Simulation summary

crystal  space group  case  method  remark  ω_max(Γ) [cm^-1]
Mo8Pd  I4/mmm  on the lattice of Nb8Pd  MACE-MPA-0 (machine-learned potential)  without LO-TO splitting  168